Compound  System  Functional  Mean Born effective charge on Zr atoms [e]  Mean Born effective charge on O atoms [e]
polar orthorhombic (Pca21) ZrO2  (011) film at -1% biaxial strain  r2SCAN+rVV10  5.38  -2.69